Computed values

MACE-MPA-0 (machine-learned potential) gives an atomically thin sheet of In6Ga2Se5S3 an enthalpy of mixing from the two-dimensional end members In8Se5S3 and Ga8Se5S3 of the same structure type of 10.01 meV per atom.
PBEsol gives an atomically thin sheet of ZrTiSn2S4Se4 an enthalpy of mixing from the two-dimensional end members TiSnS2Se2 and ZrSnS2Se2 of the same structure type of 4.393 meV per atom.
PBE predicts that WCr2Si6 (space group No. 21) (remark: doubtful: it includes the strain energy of another functional's geometry) has a heat of formation of -0.3 eV atom⁻¹.
PBE+D3(BJ) predicts that As substituting for Te (site 3 of 3) in a sheet of Al2TeSe (11.1% As) has a valence band maximum below the vacuum level of 5.1 eV.